DFT results

compound	case	theory	remark	common logarithm of the rate constant of the back reaction in s⁻¹ per site, at 300 °C and unit coverages
reaction HCl* + O* → OH* + Cl* on Al-terminated θ-CuAl2(001) precovered with 13.7 O per nm²	1.46 nm² cell	harmonic transition-state theory on r2SCAN+rVV10//rev-vdW-DF2	the same calculation in rev-vdW-DF2 missed its lab check on clean surfaces' barriers; the surface itself rearranges; the layer rearranges into a lower form than its reference; the layer has a lower arrangement that the search missed; the layer rearranges into a higher form than its reference, and a lower one may exist; may include a further rebuilding of the surface; the path may rise further; only an estimate, as no saddle converged; may be too fast, as any rise to the separated fragments isn't counted	-7.0